DFT results

crystal	case	theory	remark	result
amorphous SiO2 with 4.1 OH per nm², carrying the product of O-H* + Mo(MeCp)(CO)2(NO) → O-Mo(CO)2(NO)* + MeCpH	reaction Mo(CO)2(NO)* + H2 → MoH(CO)2(NO)* + H* (with that H on an atom that held the fragment), 1.45 nm² cell	r²SCAN+rVV10	one patch of a glass that a learned potential made; the slab has a lower form	H-O distance at the transition state (a bond that the reaction forms) 1.12 Å; Mo-H distance at the transition state (a bond that the reaction forms) 1.90 Å; H-H distance at the transition state (a bond that the reaction breaks) 1.17 Å; lower bound on the transition state's imaginary frequency 683 cm-1
Cu (111), bare	SiH3(NSi2H6) adsorbed on a full inhibitor layer of aniline (bound by aniline → C6H6N* + ½ H2; 5.4 per nm²), 1.48 nm² cell	transition-state theory on optB88-vdW//r²SCAN+rVV10	not checked against measurements; with estimated vibrations	log10 of the rate constant of molecular desorption in s⁻¹ (150 °C) 11.5; log10 of the rate constant of molecular desorption in s⁻¹ (250 °C) 12.4; log10 of the rate constant of molecular desorption in s⁻¹ (350 °C) 13.0
bare cubic TaN(100), distorted	reaction hexyne → C6H9* + H* (by C-H scission, with the H going to the surface's N; hexyne = 3-hexyne), 1.54 nm² cell, gas at 10 Pa	transition-state theory on r²SCAN+rVV10	this method missed its lab check on sticking probabilities; a structure isn't fully relaxed; the ideal slab's distortion is peculiar to this cell; with estimated vibrations	log10 of the prefactor of the reaction from the adsorbed state in s⁻¹ (250 °C) 11.9; log10 of the rate constant of the reaction from the adsorbed state in s⁻¹ (250 °C) -0.5
amorphous HfO$_2$ surface with an OH density of 6.7 nm⁻²	HfCl4 adsorbed on a full inhibitor layer of pinacolborane (bound by HBpin + H* → BC6H12O2* + H2; 3.3 per nm²), 1.19 nm² cell, gas at 10 Pa	transition-state theory on rev-vdW-DF2//r²SCAN+rVV10	not checked against measurements; one patch of a glass that a learned potential made; with estimated vibrations	log10 of the equilibrium fractional coverage by the intact molecule, ignoring reactions (250 °C) -9.7